1. MnAu (P4/mmm), cell parameters taken from MnPd: DFT (PBEsol) mean nearest-neighbour (NN) spacing 2.671 Å, ⟨d⟩ from the Au site to its 12 NNs 2.705 Å